DFT results

At the r²SCAN+rVV10 level, initially bare ZrN(100) after substitution of 2.4 N/nm² by O (0.84 nm² surface cell) (remark: from a provisional projection) shows a mean ICOHP for O-Zr pairs where the added O binds to 5 Zr of -2.49 eV and an ICOBI_avg (O–Zr) for added O with 5 O–Zr bonds of 0.32.